Simulation summary

r2SCAN gives rhombohedral Zr6RhIn [No. 148] a bulk modulus of 97 GPa.
r2SCAN shifted to the HSE06 gap with spin–orbit coupling predicts that rhombohedral RbBiZn2Br8 [No. 148] has a refractive index at long wavelengths of 2.07, an electronic permittivity of 4.28, a refractive index at 589 nm of 2.21, a birefringence at long wavelengths of 0.013, a birefringence at 589 nm of 0.023 and an onset of direct absorption at 1 per μm of 2.71 eV.
r2SCAN gives Ta4Sb [I4/m] a field gradient Vzz (Ta) of -20.7 ×10²¹ V/m², a field gradient's asymmetry (Ta) of 0.91, a quadrupole coupling size (Ta) of 1587 MHz, a highest NQR line (Ta) of 310 MHz, a field gradient Vzz (Sb) of -5.25 ×10²¹ V/m² and a field gradient's asymmetry (Sb) of 0.00.
r2SCAN+rVV10 predicts that orthorhombic Cs3IF2 [No. 71] has a field gradient Vzz (I) of 1.18 ×10²¹ V/m², a field gradient's asymmetry (I) of 0.65, a quadrupole coupling size (I) of 19.6 MHz, a highest NQR line (I) of 5.50 MHz, a field gradient Vzz (F) of -0.29 ×10²¹ V/m² and a field gradient's asymmetry (F) of 0.57.
r2SCAN+rVV10 predicts that trigonal BaTaSbS6 [No. 149] has an electrons per atom (filled shells, S 3p) of 4.7 and a band centre from the valence band top (filled shells, S 3p) of -1.93 eV.
r2SCAN gives hexagonal Sc2ZrZn6 [No. 191] a nearest neighbours (Zn–Zn) of 2.48 Å, a nearest neighbours (Sc–Zn) of 2.95 Å and a nearest neighbours (Zr–Zn) of 2.95 Å.
r2SCAN predicts that monoclinic Fe3W4N8 [No. 12] has a volume of 10.2 Å³ per atom.
r2SCAN predicts that tetragonal YNi4Pt8 [No. 139] has a field gradient Vzz (Y) of 1.71 ×10²¹ V/m², a field gradient's asymmetry (Y) of 0.00, a field gradient Vzz (Ni) of -4.01 ×10²¹ V/m², a field gradient's asymmetry (Ni) of 0.14, a quadrupole coupling size (Ni) of 15.7 MHz and a highest NQR line (Ni) of 7.87 MHz.
r2SCAN gives tetragonal Mn2CoAl [No. 99] a net magnetic moment of 0.41 μB per atom. In the lab, Mn2CoAl (inverse Heusler, F-43m) shows a saturation moment per atom of 0.5 μB.
r2SCAN predicts that tetragonal Ac2MnO2Se2 [No. 115] has a net magnetic moment of 0.00 μB per atom.
r2SCAN gives tetragonal Zr4FeCo3 [No. 139] a log moment slope with log volume of 2.08 and a hydrostatic bulk modulus of 131 GPa.
r2SCAN gives tetragonal Y2Ni4IrGe3 [No. 115] a reflectance (450 nm) of 48 %, a reflectance (550 nm) of 54 %, a reflectance (633 nm) of 57 % and a reflectance (650 nm) of 57 %.